Calculated properties

crystal & symmetry & theory & magnetic moment per atom [μB per atom] \\
\hline
InBa2F8 & C2/m & r2SCAN & 0.09 \\
PuPa2Ba3As6 & C2/m & r2SCAN+rVV10 & 0.47 \\
Li7USe6 & R3 & r2SCAN & 0.00 \\
VScO2Cl2 & Pmm2 & r2SCAN+U+rVV10 & 0.00 \\
Ac2CeK3O6 & C2/m & r2SCAN+U & 0.08 \\
CsAgNiF5 & Imma & r2SCAN+U & 0.12 \\
Cu2Co3Mn3O16 & Cm & r2SCAN+U & 0.25 \\
NiFe2 & Cmcm & r2SCAN & 2.19 \\